Calculated properties

Compound	Space group	Functional	Remark	Result
HfMnPt6	P4/mmm	DFT (r2SCAN)	-	density of states at the Fermi level with spin-orbit coupling 0.69 per eV per atom; E_coh with spin-orbit coupling 5.83 eV/atom
Ir3TaLa2	R-3m, No. 166	DFT (r2SCAN)	-	Re εr at 633 nm wavelength 6.8; ε2 at 633 nm 23
Ni10ScLa	Pmmm, No. 47	DFT (r2SCAN)	-	Bader volume averaged over La sites 19.1 Å3; Bader volume averaged over Sc sites 10.8 Å3; Bader volume averaged over Ni sites 12.9 Å3
GaRu2Y2	Immm, No. 71	DFT (r2SCAN)	metallic, and in good metals electrons carry most of the heat	bulk/shear modulus ratio 3.18; longitudinal speed of sound 4.68 km/s; vt 2.20 km/s; vm 2.48 km/s; Debye characteristic temperature 272 K; minimum lattice thermal conductivity 0.69 W/m·K